Stillinger-Weber (force field) predicts that the cadmium mercury selenide CdHg2Se3 (C222) has a G_Hill of 22.54 GPa and an E_VRH of 59.11 GPa.

DFT (PBEsol) predicts that osmium diselenide (Pnnm) (on the lattice of FeSe2) has a G_Hill of 105.9 GPa and an E_VRH of 285.2 GPa.

DFT (PBEsol) gives barium fluorohydride (F-43m) a G_Hill of 23.44 GPa, an E_VRH of 60.03 GPa, a single-crystal elastic constant C11 of 73.10 GPa, a single-crystal elastic constant C12 of 31.80 GPa and a single-crystal elastic constant C44 of 25.51 GPa.

MACE-MPA-0 (machine-learned potential) gives KPO3 (R3m) (at 2 GPa) a G_Hill of 7.43 GPa, an E_VRH of 19.68 GPa, a single-crystal elastic constant C11 of 50.28 GPa, a single-crystal elastic constant C12 of 16.45 GPa, a single-crystal elastic constant C13 of 8.59 GPa and a single-crystal elastic constant C33 of 20.06 GPa.